Calculated properties

Calculations on ordered In0.25Sc0.75N in P-6m2, hexagonal with DFT-r2SCAN yield a theoretical min. direct gap of 1.713 eV.

Calculations on MnPdNiIn in F-43m, cubic with DFT-PBEsol yield a magnetic moment of 1.05 μB/atom.

Calculations on Sr2ZrTiO6 in Fm-3m, cubic with DFT-PBEsol yield an electron band mass of 0.58 mₑ.

Calculations on La2FeAl3 in R-3m, rhombohedral with LDA (VWN) yield a DOS within ~0.2 eV of EF of 0.960 states/eV per atom, an electron spin polarization in an energy window around EF of -34.63 % and a highest spin magnetic moment among all atomic sites of 2.277 μ_B.

With DFT (LDA), we obtain for ordered Mg0.5Hg0.5Se in R3m, rhombohedral (remark: doubtful) a theoretical energy gap of 0.24 eV.

Calculations on WGeSi in I4mm (+2% biaxial strain in the (001) plane) with DFT-PBE yield a unit-cell edge length a of 3.353 Å, a c lattice constant of 8.021 Å, a crystallographic density Dx of 10.48 g cm⁻³, an avg. NN distance rNN of 2.636 Å, a shortest bond length from Ge to its first coordination sphere of 2.623 Å and a maximum first-shell bond length around germanium of 2.747 Å.

Calculations on GaAl2 in P-3m1, trigonal (-1.5% uniaxial strain along [0001]) with DFT-PBE yield a cell volume per atom of 17.0 Å^3/atom.

Calculations on tungsten triselenide in Pm-3m, cubic with DFT-PBEsol yield a crystallographic density Dx of 5.983 g cm⁻³, an avg. NN distance rNN of 2.444 Å, a unit-cell edge length a of 4.888 Å and a mean distance between the selenium site and the 2 closest atoms of 2.444 Å.